Within r2SCAN+U, O8Ti3V (C222) is found to have a number of 3d electrons per titanium atom in filled states of 1.9, a barycentre of the filled part of the Ti 3d band referenced to the valence band edge Ev of -4.60 eV, a number of 3d electrons per vanadium atom in filled states of 2.9, a barycentre of the filled part of the V 3d band referenced to the valence band edge Ev of -3.71 eV, a number of 2p electrons per oxygen atom in filled states of 4.9 and a barycentre of the filled part of the O 2p band referenced to the valence band edge Ev of -3.79 eV.
NPSe2Y4 (P2/m) was studied in r2SCAN meta-GGA, where its number of 4p electrons per selenium atom in filled states equals 4.7 and its mean energy of the filled selenium 4p states measured from the Fermi level equals -4.45 eV.
AmCFO3 (P-62m) was studied in r2SCAN meta-GGA, where its number of 2p electrons per oxygen atom in filled states equals 4.7, its barycentre of the filled part of the O 2p band referenced to the valence band edge Ev equals -4.52 eV, its number of 2p electrons per fluorine atom in filled states equals 5.5 and its barycentre of the filled part of the F 2p band referenced to the valence band edge Ev equals -5.43 eV.
Within r2SCAN+U, Mg3MnO2(BO3)2 (C2/m) is found to have a number of 3d electrons per manganese atom in filled states of 4.8, a barycentre of the filled part of the Mn 3d band referenced to the valence band edge Ev of -4.37 eV, a number of 2p electrons per boron atom in filled states of 1.0, a barycentre of the filled part of the B 2p band referenced to the valence band edge Ev of -4.82 eV, a number of 2p electrons per oxygen atom in filled states of 5.1 and a barycentre of the filled part of the O 2p band referenced to the valence band edge Ev of -3.22 eV.
AlGa2Zn5 (Pbam) was studied in r2SCAN meta-GGA, where its number of 3p electrons per aluminum atom in filled states equals 2.7 and its mean energy of the filled aluminum 3p states measured from the Fermi level equals -4.78 eV.
Fe3Ga2Ir3 (Pmmm) was studied in r2SCAN meta-GGA, where its number of 3d electrons per iron atom in filled states equals 6.6, its mean energy of the filled iron 3d states measured from the Fermi level equals -3.25 eV, its number of 5d electrons per iridium atom in filled states equals 8.1, its mean energy of the filled iridium 5d states measured from the Fermi level equals -3.49 eV, its number of 4s electrons per gallium atom in filled states equals 1.1 and its mean energy of the filled gallium 4s states measured from the Fermi level equals -8.28 eV.
Within r2SCAN+rVV10, C5H3N2S2 (P21) is found to have a number of 2p electrons per carbon atom in filled states of 2.5, a barycentre of the filled part of the C 2p band referenced to the valence band edge Ev of -6.41 eV, a number of 1s electrons per hydrogen atom in filled states of 0.6, a barycentre of the filled part of the H 1s band referenced to the valence band edge Ev of -7.26 eV, a number of 2p electrons per nitrogen atom in filled states of 3.3 and a barycentre of the filled part of the N 2p band referenced to the valence band edge Ev of -4.82 eV.
Ca2Ni2Ge (Fdd2) was studied in r2SCAN meta-GGA, where its number of 3d electrons per nickel atom in filled states equals 9.1, its mean energy of the filled nickel 3d states measured from the Fermi level equals -1.81 eV, its number of 4s electrons per germanium atom in filled states equals 1.6, its mean energy of the filled germanium 4s states measured from the Fermi level equals -9.19 eV, its number of 4p electrons per germanium atom in filled states equals 3.7 and its mean energy of the filled germanium 4p states measured from the Fermi level equals -3.22 eV.
Within r2SCAN meta-GGA, Ru3Si5U2 (C2/c) is found to have a number of 3p electrons per silicon atom in filled states of 2.6 and a mean energy of the filled silicon 3p states measured from the Fermi level of -3.80 eV.
Within r2SCAN+U+rVV10, Br8Fe2LiRb (C2/m) is found to have a number of 4p electrons per rubidium atom in filled states of 6.0, a barycentre of the filled part of the Rb 4p band referenced to the valence band edge Ev of -9.39 eV, a number of 3d electrons per iron atom in filled states of 5.9, a barycentre of the filled part of the Fe 3d band referenced to the valence band edge Ev of -5.51 eV, a number of 4p electrons per bromine atom in filled states of 5.5 and a barycentre of the filled part of the Br 4p band referenced to the valence band edge Ev of -1.46 eV.
In2MgS4 (Pnma) was studied in r2SCAN meta-GGA, where its number of 5s electrons per indium atom in filled states equals 0.9, its barycentre of the filled part of the In 5s band referenced to the valence band edge Ev equals -5.89 eV, its number of 5p electrons per indium atom in filled states equals 1.5, its number of 3p electrons per sulfur atom in filled states equals 4.9 and its barycentre of the filled part of the S 3p band referenced to the valence band edge Ev equals -1.93 eV.
Within r2SCAN meta-GGA, Y2Ga3 (Cmcm) is found to have a number of 4d electrons per yttrium atom in filled states of 1.9, a mean energy of the filled yttrium 4d states measured from the Fermi level of -1.74 eV, a number of 4s electrons per gallium atom in filled states of 1.0, a mean energy of the filled gallium 4s states measured from the Fermi level of -6.79 eV, a number of 4p electrons per gallium atom in filled states of 2.4 and a mean energy of the filled gallium 4p states measured from the Fermi level of -2.45 eV.
Within r2SCAN meta-GGA, AlGe2Ru3 (P4/mmm) is found to have a number of 4d electrons per ruthenium atom in filled states of 7.6, a mean energy of the filled ruthenium 4d states measured from the Fermi level of -2.47 eV, a number of 3p electrons per aluminum atom in filled states of 2.0, a mean energy of the filled aluminum 3p states measured from the Fermi level of -4.06 eV, a number of 4s electrons per germanium atom in filled states of 1.2 and a mean energy of the filled germanium 4s states measured from the Fermi level of -9.80 eV.
Within r2SCAN+U, O4SiV2 (Fd-3m) is found to have a number of 3d electrons per vanadium atom in filled states of 3.5, a barycentre of the filled part of the V 3d band referenced to the valence band edge Ev of -1.65 eV, a number of 3p electrons per silicon atom in filled states of 0.9, a barycentre of the filled part of the Si 3p band referenced to the valence band edge Ev of -7.70 eV, a number of 2p electrons per oxygen atom in filled states of 5.1 and a barycentre of the filled part of the O 2p band referenced to the valence band edge Ev of -6.05 eV.
Rb3Cr(OH)6 (R-3c) was studied in r2SCAN+U, where its number of 1s electrons per hydrogen atom in filled states equals 0.3 and its barycentre of the filled part of the H 1s band referenced to the valence band edge Ev equals -5.80 eV.
Within r2SCAN meta-GGA, CInV2 (R-3m) is found to have a number of 2p electrons per carbon atom in filled states of 3.3 and a mean energy of the filled carbon 2p states measured from the Fermi level of -4.61 eV.
Within r2SCAN meta-GGA, LuPb2 (I4/mmm) is found to have a number of 6p electrons per lead atom in filled states of 2.5 and a mean energy of the filled lead 6p states measured from the Fermi level of -2.31 eV.
Within r2SCAN+rVV10, K2LiNbS4 (P-1) is found to have a number of 3p electrons per potassium atom in filled states of 6.0, a barycentre of the filled part of the K 3p band referenced to the valence band edge Ev of -12.82 eV, a number of 4d electrons per niobium atom in filled states of 3.9, a number of 3p electrons per sulfur atom in filled states of 4.8 and a barycentre of the filled part of the S 3p band referenced to the valence band edge Ev of -1.62 eV.
CoRuAlGe (F-43m) was studied in r2SCAN meta-GGA, where its number of 3d electrons per cobalt atom in filled states equals 8.0, its mean energy of the filled cobalt 3d states measured from the Fermi level equals -2.16 eV, its number of 4d electrons per ruthenium atom in filled states equals 7.7, its mean energy of the filled ruthenium 4d states measured from the Fermi level equals -3.10 eV, its number of 3p electrons per aluminum atom in filled states equals 2.1 and its mean energy of the filled aluminum 3p states measured from the Fermi level equals -5.05 eV.
C13H15N3O2S (P-1) was studied in r2SCAN+rVV10, where its number of 2p electrons per nitrogen atom in filled states equals 3.7, its barycentre of the filled part of the N 2p band referenced to the valence band edge Ev equals -3.94 eV, its number of 3p electrons per sulfur atom in filled states equals 1.5 and its barycentre of the filled part of the S 3p band referenced to the valence band edge Ev equals -7.57 eV.
Within r2SCAN meta-GGA, BaInSn (P63/mmc) is found to have a number of 5s electrons per tin atom in filled states of 1.5, a mean energy of the filled tin 5s states measured from the Fermi level of -7.48 eV, a number of 5p electrons per tin atom in filled states of 3.3 and a mean energy of the filled tin 5p states measured from the Fermi level of -2.23 eV.
C17H14N2O (P-1) was studied in r2SCAN+rVV10, where its number of 2p electrons per nitrogen atom in filled states equals 3.4 and its barycentre of the filled part of the N 2p band referenced to the valence band edge Ev equals -4.58 eV.
Sc5Ge2Te2 (Cmce) was studied in r2SCAN meta-GGA, where its number of 3d electrons per scandium atom in filled states equals 2.0, its mean energy of the filled scandium 3d states measured from the Fermi level equals -2.13 eV, its number of 4s electrons per germanium atom in filled states equals 1.4, its mean energy of the filled germanium 4s states measured from the Fermi level equals -8.99 eV, its number of 4p electrons per germanium atom in filled states equals 3.3 and its mean energy of the filled germanium 4p states measured from the Fermi level equals -2.77 eV.
Ba2PdSi (R3m) was studied in r2SCAN+rVV10, where its number of 5p electrons per barium atom in filled states equals 6.0, its mean energy of the filled barium 5p states measured from the Fermi level equals -14.00 eV, its number of 4d electrons per palladium atom in filled states equals 9.4, its mean energy of the filled palladium 4d states measured from the Fermi level equals -3.21 eV, its number of 3p electrons per silicon atom in filled states equals 3.7 and its mean energy of the filled silicon 3p states measured from the Fermi level equals -1.91 eV.